First-principles data

crystal	case	theory	remark	shift in the top-electrode electron injection barrier, referenced to the stoichiometric interface [eV]
short-circuited Ru(0001)/Hf0.5Zr0.5O2(111)/Ru(0001) capacitor with a polar Pca2_1 film	6 cation planes thick, ordered alloy, hcp Ru strained to fit the film, abrupt single-domain model, polarization counted from cubic fluorite, with V in place of all the outermost cations and 1/2 O added for each outermost cation at its top interface, polarized toward the top interface	RPBE on r2SCAN+rVV10 geometries	not checked against measurements; sensitive to spin; the film became distorted at an interface	0.62